TiSi2NbC4 in P3m1, neutral C vacancy (next to 3 Si and 1 Ti), 32-atom cell, from the pure elements by r2SCAN+rVV10 => E<sub>form</sub> 2.52 eV
Al<sub>3</sub>PSb<sub>2</sub> in P3m1, neutral Al vacancy (site 3 of 6), 36 atoms/cell by DFT-r2SCAN (remark: doubtful) => net spin magnetic moment per cell 0.979 Bohr magnetons
Ti<sub>2</sub>NbAl<sub>5</sub> in I4/mmm by DFT-PBEsol (remark: without LO-TO splitting) => highest phonon wavenumber at q = 0 (without LO–TO splitting) 339 cm-1
MgCd<sub>3</sub>Ta<sub>2</sub>Pd<sub>18</sub> in I4mm by DFT-HSE06 (remark: doubtful: it includes the strain energy of another functional's geometry) => E<sub>mix</sub> (ref. Mg<sub>2</sub>TaPd<sub>9</sub> and Cd<sub>2</sub>TaPd<sub>9</sub>, both P4/mmm) 0.097 meV atom⁻¹
Pt<sub>7</sub>Ag<sub>5</sub> in P2/m, (100) surface, 17.8 Å slab by HSE12s (remark: doubtful: it includes the strain energy of another functional's geometry) => surface formation energy 1.50 J/m2
kaliochalcite (KH<sub>3</sub>Cu<sub>2</sub>S<sub>2</sub>O<sub>10</sub>) by HISS (remark: doubtful) => theoretical max. energy gap near E<sub>F</sub> 5.050 eV
CsVS<sub>3</sub> in P-1 by DFT-HSE06 => magnetization M 0.20 Bohr magnetons per atom
La<sub>2</sub>Zn<sub>3</sub>AlGe<sub>4</sub> in C222, substitutional Si impurity at the Ge site (site 1 of 3), substitution level 1/12 by PET-OMat-S (machine-learned potential) => substitution energy E<sub>sub</sub> 0.17 eV